First-principles data

[hybrid DFT (HSE06)] NaCrTiO4 (Pmmn): calculated E_gap = 3.71 eV
[r2SCAN+U] CoLiO7P2 (P2_1): maximum local moment m_max = 3.06 μB, net magnetization = 0.00 T, magnetic energy difference ΔE = E_other − EFM (lowest-energy other order) = -16 meV per magnetic atom
[DFT (r2SCAN)] Cr7Se12 (C2/m): volume = 21.8 Å³ per atom
[DFT (r2SCAN)] N4Ta9 (R-3m): formation energy per atom = -0.94 eV/atom
[r2SCAN+rVV10] Cs2F2O11Sr3Ti4 (Fmm2): shear modulus μ = 47 GPa, elastic modulus (E) = 118 GPa
[DFT (r2SCAN)] cubic perovskite KO3Pa: shear modulus μ = 68 GPa, elastic modulus (E) = 176 GPa
[DFT (r2SCAN)] Ag4Al3Cd2 (R3m): shear modulus μ = 38 GPa, elastic modulus (E) = 101 GPa
[r2SCAN+rVV10] Ag2CdGeS4 (Pna21): shear modulus μ = 14 GPa, elastic modulus (E) = 40 GPa
[DFT (r2SCAN)] MoOsC (Pnnm): formation energy per atom = 0.01 eV/atom
[hybrid DFT (HSE06)] TiWFe2Os2Al2 (I-42d): calculated E_gap = 0.61 eV
[DFT (r2SCAN)] silicon nitride (Si3N4) (P2/m): density = 2.85 g/cc, cohesive energy of the solid = 5.92 eV/atom [experimental value: Si3N4 (phase not stated): density 3.1 g/cm³ (bulk); Si3N4 (α, P31c): cohesive energy 3993.2 kJ/mol, or 5.9124 eV per atom]
[r2SCANh] Ag15Al16BiS24Te8 (P1): calculated E_gap = 1.68 eV
[DFT (r2SCAN)] AlH6MgNa (P321): density = 1.48 g/cc, signed distance to the hull of all other phases (positive above) = 33 meV per atom, cohesive energy of the solid = 2.46 eV/atom
[DFT (r2SCAN)] O9Si4Sr(02-21) slab (P321): surface formation energy = 1.33 J m⁻²
[DFT (r2SCAN)] Ac3CBi (Pnma), (102) surface: surface formation energy = 0.61 J m⁻²
[DFT-LDA] nickel bismuthide (NiBi) (Cmcm): calculated E_gap = 0.00 eV [experimental value: NiBi (B8_1, P63/mmc): band gap 0 eV (a metal, no gap)]
[DFT (r2SCAN)] Ba4O10Th3 (Pbca): formation energy per atom = -3.52 eV/atom
[DFT (r2SCAN)] BaGeLaORu (P4/nmm): density = 6.94 g/cc, signed distance to the hull of all other phases (positive above) = 117 meV per atom, cohesive energy of the solid = 5.30 eV/atom, N(EF) = 0.63 per eV per atom
[r2SCANh] BCdCu12Hg5In11S30 (P1): density = 5.29 g/cc, signed distance to the hull of all other phases (positive above) = 31 meV per atom
[DFT (r2SCAN)] As2LiNaZn2 (I-42d): volume = 18.8 Å³ per atom
[DFT (r2SCAN)] NbSi4Zr4 (Pnma): formation energy per atom = -0.95 eV/atom
[DFT (r2SCAN)] GeTa (P2_13): volume = 16.7 Å³ per atom
[DFT (r2SCAN)] La3O6Zn (Cmc2_1): volume = 15.9 Å³ per atom
[DFT (PBEsol)] NaBa2Y3Ag3Te9 (Cmcm): volume = 30.3 Å³ per atom
[r2SCAN+U ΔSCF, scaled to measurement] AlBa2O5Y (P2_1/m), site: Ba: estimated lowest 4f→5d absorption energy of Ce³⁺ = 3.33 eV
[DFT (r2SCAN)] CsTa3Si6N12 (P-62m), (0001) surface, slab: large: oxygen adsorption energy calculated with the r²SCAN functional = 1.76 eV
[DFT (r2SCAN)] Se3Zr2(10-1) slab (C2/m): E_vac − EF = 4.01 eV
[DFT (r2SCAN)] Ti7MoN8 (P-43m): volume = 9.6 Å³ per atom
[r2SCAN+rVV10] As3Ga3HgSe2Zn (Cm): magnetic moment per atom = 0.00 Bohr magnetons per atom
[DFT (r2SCAN)] BNNb2 (Cmcm): volume = 11.0 Å³ per atom
[DFT (r2SCAN)] Au2CaHfO4 (C2/c): shear modulus μ = 35 GPa, elastic modulus (E) = 96 GPa
[DFT (r2SCAN)] Ca13O48Pb2Tc2Ti15(001) slab (P1) (remark: may be polar): surface formation energy = 1.06 J m⁻²